Simulation summary

| formula | space group | system | theory | result |
|---|---|---|---|---|
| Ag2HgSnTe4 | I-4 | - | r2SCAN+rVV10 | ΔEf -0.14 eV/atom |
| AuSi2As2P | Cmc21 | - | HSEsol | ΔEf -0.10 eV/atom |
| Mg₁₂SeS₂₂ | P3 | temperature: 300 | DFT-HSE06 | HSE06 BTE lattice thermal conductivity κL in the best-conducting direction at room temperature 2.47 W m⁻¹ K⁻¹; average isotopically pure lattice thermal conductivity at room temperature (BTE, HSE06) 2.33 W m⁻¹ K⁻¹; HSE06-BTE ratio of four-phonon to total scattering for heat-conducting modes at room temperature 11.0 %; phonon mean free path at 50% cumulative lattice thermal conductivity at room temperature (BTE, HSE06) 13.5 nm; lattice contribution to the a-axis thermal conductivity at room temperature (HSE06 + BTE) 2.47 W m⁻¹ K⁻¹; phononic thermal conductivity κph parallel to the crystallographic b axis at room temperature from the BTE at the HSE06 level 2.47 W m⁻¹ K⁻¹ |
| Cs₄Hf₃O₇(O₂) | P1̄ | - | DFT-r2SCAN | crystal density 6.34 g/cm³; energy relative to competing phases 73 meV per atom; crystal binding energy relative to isolated atoms 5.64 eV/atom |
| Ca₃SiO₄I₂ | P1̄ | - | r2SCAN+rVV10 | atomic volume 20.0 Å3/atom |
| Pb₂ZnO₃ | Cmc2₁ | - | r2SCAN with independent particles and HSE06's gap | Abbe number 15.5; variation of the optical absorption onset with polarisation 0.40 eV; high-frequency dielectric constant ε∞ in the independent-particle approximation 4.50; photovoltaic efficiency limit for an absorber thickness of 500 nm 0.6 %; absorption coefficient at 589 nm 0.00 per μm |
| YCrMoO₆ | P1 | - | DFT-r2SCAN | crystal density 4.82 g/cm³; crystal binding energy relative to isolated atoms 6.02 eV/atom |
| ZnCo₃S₄ | I4̄2m | - | harmonic phonons (r2SCAN, with PBEsol+U's Born charges) | lowest zone-centre optical mode frequency calculated with r2SCAN (negative if imaginary) 106 cm^-1; largest vibrational wavenumber at the Brillouin-zone centre (r2SCAN, LO shift omitted) 360 cm^-1; softest cell-doubling zone-boundary phonon in r2SCAN (imaginary frequencies given as negative) 74 cm^-1; maximum phonon frequency (r2SCAN) 373 cm^-1; average phonon frequency (r2SCAN) 229 cm^-1; upper bound over lower bound of the lowest forbidden phonon frequency range (DFT-r2SCAN, 1 if there is none) 1.32 |
| GaAsHI | P3m1 | - | DFT-r2SCAN | high-frequency dielectric constant ε∞ (r2SCAN) 6.63 |
| Mg₃Rh₄Al | R3̄m | - | DFT-r2SCAN | lowest principal value of ρe-ph at room temperature from r2SCAN with any correction for spin-orbit interaction 4.36 micro-ohm cm |
| Sn₂TaMoO₆ | Fm3̄m | - | Meep, on r2SCAN+U with the gap of HSE06 | 365 nm extinction ratio as a wire-grid polarizer 13.1 dB; wire-grid transmittance T at λ = 365 nm 77 % |
| Zr3VBeB7 | P3m1 | - | DFT-r2SCAN | bulk modulus B0 238 GPa |
| Sr₂MgF₆ | P3̄m1 | - | r2SCAN0 | calculated band gap 11.08 eV |
| Ge3Te4 | R-3m | spin-orbit: if heavy | the Boltzmann equation for a metal (on r2SCAN's electron-phonon coupling, with PBEsol's spin-orbit correction) | resistivity due to electron-phonon scattering at room temperature 77.84 micro-ohm cm; lowest principal value of ρe-ph at room temperature from r2SCAN with any correction for spin-orbit interaction 60.99 micro-ohm cm; resistivity anisotropy ρ_max/ρ_min (r2SCAN, with any spin-orbit correction) 2.85; electron mean free path λ at room temperature (r2SCAN, with any SOC correction) 2.9 nm; r2SCAN Drude scattering time τ of electrons at room temperature, including any SOC correction 4.4 fs; ρ(300 K) for 8 nm × 8 nm wire (r2SCAN, SOC-corrected where applicable) 76.7 micro-ohm cm |
| LiHfZrRh₂CuSn₂ | R3m | - | r2SCAN+rVV10 | atomic volume 16.4 Å3/atom |
| Hf₆BC₅ | C2/m | - | anisotropic Eliashberg theory in r2SCAN | anisotropic Eliashberg Tc (r2SCAN) 0.0 K |
| tantalum oxytribromide (TaOBr₃) | C2/m | - | DFT-HSE06 | calculated minimum direct band gap 3.42 eV |
| Magnéli phase Ti₆O₁₁ | - | - | r2SCAN+U | crystal density 4.24 g/cm³; energy relative to competing phases 4 meV per atom |
| SrLaO₂ | I4₁/amd | - | DFT-r2SCAN | net magnetic moment μ 0.00 μ_B/atom |
| LiCuO₂ | I4/m | temperature: 300 | Boltzmann equation in r2SCAN+U | κl,avg (300 K, phonon BTE, r2SCAN+U) 30.95 W m⁻¹ K⁻¹; lattice thermal conductivity κl along the lowest-conductivity direction, calculated with r²SCAN+U at room temperature 4.53 W m⁻¹ K⁻¹; maximum-to-minimum directional phonon thermal conductivity ratio at room temperature from r²SCAN+U 18.5; mode-averaged phonon linewidth normalized by frequency at room temperature in r2SCAN with a Hubbard U correction 1.7 %; relative contribution of phonon coherences to the lattice thermal conductivity at room temperature (BTE, r2SCAN+U) 1.07 % |
| chalcopyrite copper gallium sulfide | I4̄2d | carriers: both | PBEsol, with HSE06's band energies | hole momentum relaxation time 51 fs; magnitude of the Seebeck coefficient at a hole concentration of 10¹⁸ cm⁻³ in that model 440 uV/K; acoustic-phonon contribution to the hole resistivity, to the nearest 5% 5 %; HSE06 valence-band density-of-states mass 0.84 m_0; ambipolar mobility 180 cm²/Vs |
| La6Ni3Pd3P16S | P-43n | (211) surface, no spin | DFT-r2SCAN | surface energy σ 1.13 J/m² |
| VFe2Al3 | P-3m1 | - | DFT-r2SCAN | largest site-resolved magnetic moment 2.12 Bohr magnetons; saturation magnetic polarisation Js 0.00 T; abs((N_↑ − N_↓)/(N_↑ + N_↓)) at EF 0.00 %; magnetic energy difference ΔE = E_other − EFM (lowest-energy other order) -137 meV per magnetic atom |
| Ca₂PbS₃ | Cmcm | - | r2SCAN+rVV10 | crystal density 4.40 g/cm³; energy relative to competing phases 18 meV per atom; crystal binding energy relative to isolated atoms 4.66 eV/atom |